B1 Co2(1 0 1) slab (I4/mcm, No. 140), 4.8 Å thin film by PBE → mean nearest-neighbour distance 2.058 angstrom, film thickness t from the outermost nuclear positions 3.545 angstrom, smallest interatomic separation 2.039 angstrom
Sr3CaCd4Br16, sheet by PBE → mean nearest-neighbour distance 2.864 angstrom, height difference Δz between the highest and lowest atoms 3.263 angstrom, a-axis length 14.79 angstrom, unit-cell edge length b 17.11 angstrom, mean nearest-neighbour (NN) distance of calcium for a coordination number of 6 2.928 angstrom, mean nearest-neighbour (NN) distance of strontium for a coordination number of 6 3.056 angstrom
In3P2Sb (P3m1), (11-20) surface, 8.6 Å film by PBEsol → mean nearest-neighbour distance 2.575 angstrom, film thickness t from the outermost nuclear positions 7.706 angstrom, smallest interatomic separation 2.514 angstrom
B1 PbS(0 0 1) slab, 6.0 Å thin film by PBE → mean nearest-neighbour distance 2.692 angstrom, film thickness t from the outermost nuclear positions 2.809 angstrom, smallest interatomic separation 2.692 angstrom
C1 Mg1 S1 Sn1(11-20) slab (R3m, No. 160), 3.8 Å thin film by PBEsol → mean nearest-neighbour distance 2.135 angstrom, film thickness t from the outermost nuclear positions 2.113 angstrom, smallest interatomic separation 1.978 angstrom
2H-NbS2 (P6_3/mmc, No. 194), freestanding sheet, 1-layer by r2SCAN+D3(BJ) → mean nearest-neighbour distance 2.476 angstrom, height difference Δz between the highest and lowest atoms 3.106 angstrom, a-axis length 3.340 angstrom
Hf1 O2(1 0 0) slab (P4_2/nmc, No. 137), 3.5 Å thin film by LDA → mean nearest-neighbour distance 1.968 angstrom, film thickness t from the outermost nuclear positions 1.869 angstrom, smallest interatomic separation 1.968 angstrom
rock-salt TaC(1 1 0) slab (Fm-3m, No. 225), 7.8 Å thin film by r2SCAN → mean nearest-neighbour distance 2.142 angstrom, film thickness t from the outermost nuclear positions 6.313 angstrom, smallest interatomic separation 2.085 angstrom
Cu1 In4(1 1 0) slab (Ccce, No. 68), 10.9 Å thin film by PBEsol → mean nearest-neighbour distance 2.656 angstrom, film thickness t from the outermost nuclear positions 9.800 angstrom, smallest interatomic separation 2.609 angstrom
As1 Nb1 P1 Ta1(0 1 0) slab (Imm2, No. 44), 5.1 Å thin film by PBEsol → mean nearest-neighbour distance 2.487 angstrom, film thickness t from the outermost nuclear positions 3.566 angstrom, smallest interatomic separation 2.435 angstrom
W2S3Se (Cm), sheet, 5 layers by PBE+D3(BJ) → mean nearest-neighbour distance 2.427 angstrom, height difference Δz between the highest and lowest atoms 27.99 angstrom, mean layer spacing 6.171 angstrom
Fe3Ni2 (Fmmm), (010) surface, 3.8 Å film by PBE → mean nearest-neighbour distance 2.404 angstrom, film thickness t from the outermost nuclear positions 1.878 angstrom, smallest interatomic separation 2.357 angstrom
cubic Na3PS4(0 0 1) slab, 13.8 Å thin film by PBEsol → mean nearest-neighbour distance 2.345 angstrom, film thickness t from the outermost nuclear positions 12.89 angstrom, smallest interatomic separation 2.050 angstrom
Ta2PdS6 (C2/m), sheet, 2 layers by rev-vdW-DF2 → mean nearest-neighbour distance 2.411 angstrom, height difference Δz between the highest and lowest atoms 9.519 angstrom, mean layer spacing 5.862 angstrom
S1 Se2 Sn4 Te1 (Pm, No. 6), freestanding sheet, 2 ML by rev-vdW-DF2 → mean nearest-neighbour distance 2.761 angstrom, height difference Δz between the highest and lowest atoms 20.50 angstrom, mean layer spacing 11.64 angstrom
Ba2 La1 Nb1 O6(0 1 0) slab (C2/m, No. 12), 9.1 Å thin film by PBEsol → mean nearest-neighbour distance 2.149 angstrom, film thickness t from the outermost nuclear positions 8.522 angstrom, smallest interatomic separation 1.853 angstrom
Ni2 Pt1(1 0 0) slab (I4/mmm, No. 139), 6.6 Å thin film by LDA (remark: doubtful: the cell's symmetry or starting geometry may have kept it from a lower structure) → mean nearest-neighbour distance 2.395 angstrom, film thickness t from the outermost nuclear positions 5.169 angstrom, smallest interatomic separation 2.302 angstrom
Si4 Ta1 Ti1, (110)-oriented film, approximately 8 Å thick, indexed in the ordered unit cell, with Al on the outermost Si sites by PBEsol → mean nearest-neighbour distance 2.527 angstrom, height difference Δz between the highest and lowest atoms 7.562 angstrom, substituent–host NN distance in the slab 2.602 angstrom
Ni1 Si2(1 1 0) slab (Fm-3m, No. 225), 3.8 Å thin film by PBE → mean nearest-neighbour distance 2.311 angstrom, film thickness t from the outermost nuclear positions 2.069 angstrom, smallest interatomic separation 2.311 angstrom
Cl2 Cr1 O2 V1 (Pmm2, No. 25), freestanding sheet, 3 ML by rev-vdW-DF2 → mean nearest-neighbour distance 2.089 angstrom, height difference Δz between the highest and lowest atoms 20.69 angstrom, mean layer spacing 7.782 angstrom
Be1 Cd2 S1 Se2(0 1 0) slab (Imm2, No. 44), 12.3 Å thin film by PBE → mean nearest-neighbour distance 2.351 angstrom, film thickness t from the outermost nuclear positions 10.20 angstrom, smallest interatomic separation 2.218 angstrom
Ge2 N2 O1(1 1 0) slab (Cmc2_1, No. 36), 4.9 Å thin film by r2SCAN → mean nearest-neighbour distance 1.755 angstrom, film thickness t from the outermost nuclear positions 3.277 angstrom, smallest interatomic separation 1.729 angstrom
Pb2SnS2Se (Cm), (010) surface, 8.5 Å film by PBE → mean nearest-neighbour distance 2.735 angstrom, film thickness t from the outermost nuclear positions 6.575 angstrom, smallest interatomic separation 2.652 angstrom
kotulskite (PdTe) (P63/mmc), (11-20) surface, 6.3 Å film by PBE → mean nearest-neighbour distance 2.700 angstrom, film thickness t from the outermost nuclear positions 4.097 angstrom, smallest interatomic separation 2.684 angstrom